DFT results

Within r²SCAN+U, Sr3Cu3(PO4)4 (C2/c) is found to have an energy above hull (E_hull) of 0.0 meV/atom and a ρ_calc of 4.02 g/cm³. Within r²SCAN+rVV10, Ba3P2 (Ia-3, No. 206) is found to have an energy above hull (E_hull) of 65 meV/atom, an atomization energy per atom of 3.95 eV per atom and a ρ_calc of 3.75 g/cm³.